Simulation summary

* Sc₂Pt₉Sb [P4/mmm]: r²SCAN Fermi-level density of states g(E_F) in the presence of SOC 0.46 per eV per atom
* InGaUCl₆ [P3̄1c]: r2SCAN+U in-plane electron effective mass m*_ab 47 m_0, electron effective mass along [001] 25 m_0
* Bi5CuS8 [F-43m]: r2SCAN+rVV10 mean atomic volume 26.4 Å³ per atom
* Sc₅HfRh₄ [P4/mmm]: r²SCAN normalized volume derivative of the magnetic moment, (V/M)(dM/dV) 3.99, bulk modulus 124 GPa